| Formula | Case | Method | Remark | Free energy of adsorption with harmonic vibrational contributions at 200 °C and 10 Pa [eV] | Free energy of adsorption with harmonic vibrational contributions at 300 °C and 10 Pa [eV] | Free energy of adsorption with harmonic vibrational contributions at 400 °C and 10 Pa [eV] |
|---|---|---|---|---|---|---|
| SiO adsorbed on Ru(10-15) | - | r2SCAN+rVV10//rev-vdW-DF2 | the same calculation in rev-vdW-DF2 missed its lab check on binding energies | -3.57 | -3.32 | -3.07 |
| MoCl5 adsorbed on Mo(111) | - | RPBE//rev-vdW-DF2 | the same calculation in rev-vdW-DF2 missed its lab check on binding energies; some starts fell apart, so it may be short-lived | -3.52 | -3.23 | -2.95 |
| CH₂NH surface species on tetragonal MoSi₂(110) with Mo and Si in the outermost layer | - | RPBE//rev-vdW-DF2 | the same calculation in rev-vdW-DF2 missed its lab check on binding energies | 0.12 | 0.40 | 0.68 |
| surface-bound Al(CH₃)₂F on aluminum-terminated RuAl(100) | - | rev-vdW-DF2 | this method missed its lab check on binding energies | -0.46 | -0.17 | 0.12 |
| CH₃CCH adsorbed on the Si-terminated C54 TiSi₂(111) surface | - | optB88-vdW//rev-vdW-DF2 | the same calculation in rev-vdW-DF2 missed its lab check on binding energies | -0.99 | -0.72 | -0.45 |
| N₂ on Al-terminated γ-TiAl(110) | - | optB88-vdW//rev-vdW-DF2 | the same calculation in rev-vdW-DF2 missed its lab check on binding energies | -0.07 | 0.18 | 0.43 |
| CH₂CO adsorbed on the Rh(211) surface | - | optB88-vdW//rev-vdW-DF2 | the same calculation in rev-vdW-DF2 missed its lab check on binding energies | -0.61 | -0.33 | -0.05 |
| PH₃ adsorbed on RhAl(110) exposing both Al and Rh atoms | - | RPBE//rev-vdW-DF2 | the same calculation in rev-vdW-DF2 missed its lab check on binding energies | 0.08 | 0.30 | 0.53 |
| surface-bound CF₂CCHC(CF₂)OH on aluminum-terminated θ-CuAl₂(001) | - | optB88-vdW//rev-vdW-DF2 | the same calculation in rev-vdW-DF2 missed its lab check on binding energies; some starts fell apart, so it may be short-lived | -1.92 | -1.59 | -1.26 |
| Hhfac adsorbed on Ir(211) | Hhfac: hexafluoroacetylacetone (enol) | r2SCAN+rVV10//rev-vdW-DF2 | the same calculation in rev-vdW-DF2 missed its lab check on binding energies | -1.56 | -1.26 | -0.95 |
| surface-bound N(CH₃)₃ on aluminum-terminated Al₃Ta(110) | - | optB88-vdW//rev-vdW-DF2 | the same calculation in rev-vdW-DF2 missed its lab check on binding energies | 0.15 | 0.39 | 0.64 |
| Co(iPr-amd)2 adsorbed on Co/Si-terminated CoSi2(110) | iPr-amd: N,N'-diisopropylacetamidinate | optB88-vdW//rev-vdW-DF2 | the same calculation in rev-vdW-DF2 missed its lab check on binding energies | -1.03 | -0.65 | -0.27 |